Calculated properties

At the DFT-r2SCAN level, Sr₂LaFe₃O₉ [P3̄m1, No. 164] shows a formation energy of -2.46 eV per atom.
According to DFT-r2SCAN, Ge₂BSb [I4̄2d, No. 122] has a calculated band gap of 0.00 eV.
At the DFT-r2SCAN level, a (114) slab of Mn₃Co₄Ga [I4/mmm, No. 139] shows a work function of 4.52 eV.
According to r2SCAN+rVV10, Hf₄CdIn₁₀Al [P4mm, No. 99] has a bulk modulus of 92 GPa.